DFT results

Calculations on Bi_Sn (site 1 of 2) in Ta2Sn3Se10 [P-1, #2] (site fraction 1/6) with BEEF-vdW (remark: doubtful: it includes the strain energy of another functional's geometry) yield a ΔE_sub of 0.48 eV.

With r2SCAN, we obtain for Sc_Rh in rhodium [Fm-3m, #225] (site fraction 1/27) a ΔE_sub of -2.24 eV.